DFT results

alpha-As2Te3 in C2/m, Pt substitutional on As, 4i Wyckoff site, 6 Te neighbours, mean distance 2.87 Å; HSE06 (remark: this charge state isn't settled); distance from the Pt atom to its nearest neighbour, Te (charge +1): 2.64 Å; displacement of the Pt atom from the lattice site (charge +1): 0.16 Å; distance from the Pt atom to its nearest neighbour, Te (charge -1): 2.59 Å; displacement of the Pt atom from the lattice site (charge -1): 0.18 Å
BiSbTe3 in P2/m, Pt substitutional on Sb, ordered phase of the alloy; DD-RSH-CAM; distance from the Pt atom to its nearest neighbour, Te (charge +1): 2.72 Å; displacement of the Pt atom from the lattice site (charge +1): 0.28 Å; distance from the Pt atom to its nearest neighbour, Te (charge -1): 2.65 Å; displacement of the Pt atom from the lattice site (charge -1): 0.28 Å